| crystal | space group | system | method | remark | result |
|---|---|---|---|---|---|
| Sc4In2O | I4/mmm | - | HSE06 | - | DOS within ~0.4 eV of EF 0.375 states/eV per atom |
| PdAu2Cu2Zn2 | C2/m | Hg substitutional on Zn, substitution level 1/8 | HSE12s | - | DOS within ~0.4 eV of EF 0.242 states/eV per atom |
| Ge2Si5C | Amm2 | B substitutional on C, substitution level 1/4 | PBEsol | - | DOS within ~0.4 eV of EF 0.138 states/eV per atom |
| tetragonal rutile VO2 | - | Br substitutional on O, substitution level 1/16 | optB86b-vdW | - | DOS within ~0.4 eV of EF 0.468 states/eV per atom; degree of spin polarisation around EF 78.43 %; total magnetization of the cell 9.014 μB; largest single-site spin moment (m_max) 1.311 μB |
| MgZr3N | Pmmm | As substitutional on N, substitution level 1/6 | HSE06 | - | DOS within ~0.4 eV of EF 0.470 states/eV per atom |
| Rh5GaS8 | F222 | - | HSE06 | - | DOS within ~0.4 eV of EF 0.053 states/eV per atom |
| Au5Ag5Al2 | C2/m | Hg substituting for Al, 1 in 6 | HSE06 | - | DOS within ~0.4 eV of EF 0.237 states/eV per atom |
| BaCa2Au2 | Cmc21 | Rb substitutional on Ba, substitution level 1/6 | r2SCAN+SOC | - | DOS within ~0.4 eV of EF 0.623 states/eV per atom |
| GeSi3C3Sn | P3m1 | P substituting for Si (site 2 of 6), 16.7% P | SCAN | - | DOS within ~0.4 eV of EF 0.135 states/eV per atom |
| Sc4ZnS2 | P21/m | Cl substitutional on S, substitution level 1/8 | r²SCAN | - | DOS within ~0.4 eV of EF 0.629 states/eV per atom |
| B19 TiPd | Pmma | Pt substitutional on Pd, substitution level 1/16 | r2SCAN+SOC | - | DOS within ~0.4 eV of EF 1.058 states/eV per atom |
| SrAcFeO4 | I4mm | Zn substitutional on Fe, substitution level 1/5 | PBEsol | - | DOS within ~0.4 eV of EF 0.287 states/eV per atom; degree of spin polarisation around EF -27.99 %; total magnetization of the cell 14.47 μB; largest single-site spin moment (m_max) 2.857 μB |
| AgInS2 | Pmn21 | - | PBEsol | - | DOS within ~0.4 eV of EF 0.080 states/eV per atom |
| Mo2Si3C5 | Cm | neutral vacancy on the Si sublattice (site 1 of 2), cell size N_atoms = 30 | r2SCAN+SOC | - | DOS within ~0.4 eV of EF 0.361 states/eV per atom |
| Sr2Ir4InSb3 | P-4m2 | - | r²SCAN | - | DOS within ~0.4 eV of EF 0.527 states/eV per atom |
| Sr2TiOsO6 | Fm-3m | - | PBEsol | - | DOS within ~0.4 eV of EF 0.455 states/eV per atom |
| LaGe5 | Immm | - | HSE06 | - | DOS within ~0.4 eV of EF 0.346 states/eV per atom |
| VNiGa | P-6m2 | Pb substitutional on Ga, substitution level 1/12 | PBEsol | - | DOS within ~0.4 eV of EF 1.035 states/eV per atom |
| Mn2CoPd2Ni3 | Pmm2 | neutral vacancy on the Mn sublattice (next to 2 Co, 4 Ni and 6 Pd), cell size N_atoms = 32 | r²SCAN | - | DOS within ~0.4 eV of EF 0.685 states/eV per atom; degree of spin polarisation around EF -51.15 %; total magnetization of the cell 45.09 μB; largest single-site spin moment (m_max) 3.985 μB |
| AgCu9 | P4/m | neutral vacancy on the Cu sublattice (next to 12 Cu), cell size N_atoms = 30 | r²SCAN | - | DOS within ~0.4 eV of EF 0.281 states/eV per atom |
| Mo2Ge3 | C2/m | neutral vacancy on the Ge sublattice (site 3 of 3), cell size N_atoms = 30 | r2SCAN+D3(BJ) | - | DOS within ~0.4 eV of EF 0.513 states/eV per atom |
| HfPt4Se10 | P-3m1 | neutral Se vacancy (site 1 of 5), 45-atom cell | HSE06+D3(BJ) | - | DOS within ~0.4 eV of EF 0.130 states/eV per atom |
| BaCu2P4 | Fddd | - | PBEsol | - | DOS within ~0.4 eV of EF 0.182 states/eV per atom |
| LaAgZn2 | Fm-3m | Sn substitutional on Zn, substitution level 1/16 | r²SCAN | - | DOS within ~0.4 eV of EF 0.423 states/eV per atom |
| Sr2Au4Ga3Al | C222 | In substitutional on Au (site 3 of 3), substitution level 1/12 | vdW-DF3-opt1 | - | DOS within ~0.4 eV of EF 0.431 states/eV per atom |
| La4Ge3 | I-43d | neutral vacancy on the La sublattice, cell size N_atoms = 28 | BLYP | doubtful | DOS within ~0.4 eV of EF 0.740 states/eV per atom |
| TaRuRhGa | I-4m2 | - | optB88-vdW | - | DOS within ~0.4 eV of EF 0.332 states/eV per atom |
| Mn3GeC | R-3m | - | PBEsol | - | DOS within ~0.4 eV of EF 0.738 states/eV per atom; degree of spin polarisation around EF -26.71 %; largest single-site spin moment (m_max) 0.892 μB |
| Ti2Pd2Ni2InAl | P-4m2 | neutral vacancy on the Pd sublattice, cell size N_atoms = 32 | r²SCAN | - | DOS within ~0.4 eV of EF 0.738 states/eV per atom |
| TiCu2Ge | P4/mmm | - | HISS | - | DOS within ~0.4 eV of EF 0.335 states/eV per atom |
| Sr2Pd4Zn3Al | P-4m2 | neutral Zn vacancy (5-fold site), 30-atom cell | r²SCAN | - | DOS within ~0.4 eV of EF 0.361 states/eV per atom |
| Y2Pt3Cu | P63/mmc | Ta substitutional on Y, substitution level 1/12 | MS-PBEl | - | DOS within ~0.4 eV of EF 0.469 states/eV per atom |